Calculated properties

tetragonal Sc2Al2BiSb [I4mm] by r2SCAN+rVV10 → formation energy -0.50 eV per atom
monoclinic GeAlGaO4 [Cc] by WC (remark: doubtful: it includes the strain energy of another functional's geometry) → formation energy -1.98 eV per atom
hexagonal Ca3BPO3 [P6_3/mmc] by MACE-MPA-0+D3(BJ) (machine-learned potential) → formation energy -2.51 eV per atom
tetragonal Al2SiSe [I-42d] by PBEsol → formation energy -0.26 eV per atom
rhombohedral B2Al3N3P2 [R3m] by PET-OMAD-S (machine-learned potential) → formation energy -0.57 eV per atom
Ga2InSbTe6 [Cm] by LDA → formation energy -0.18 eV per atom
cubic K2NaIrF6 [Fm-3m] by PBEsol → formation energy -2.27 eV per atom
Sc2SrSnO6 [R3] by r2SCAN → formation energy -3.09 eV per atom